DFT results

A surface Ni atom (bonded to 6 Al and 4 Ni, and to Br of the adsorbate; 0.2 Å below the adsorbate-free surface's top heavy atom; one of 2 alike) beside adsorbed atomic Br on clean NiAl(110) slab (surface coverage 1.08 nm⁻²) was studied in r2SCAN on r2SCAN+rVV10 geometries, where its Bader effective charge of nickel in the ground state equals -1.41 e and its final-state Bader charge of Ni, including the core-hole charge equals -0.63 e.
A surface Ni atom (bonded to 4 Si, and to Mg of the adsorbate; level with the adsorbate-free surface's top heavy atom) beside reacted MgCp2 (split into C5H5Mg (on Ni) and C5H5 (on Ni and Si)) on bare Pnma-NiSi(010) (shortest cell edge along b) (surface coverage 0.89 nm⁻²) was studied in r2SCAN on r2SCAN+rVV10 geometries (remark: the thin slab distorts; the surface is metastable, as it has a lower form; other products may be lower), where its Bader effective charge of nickel in the ground state equals -0.73 e and its final-state Bader charge of Ni, including the core-hole charge equals -0.28 e.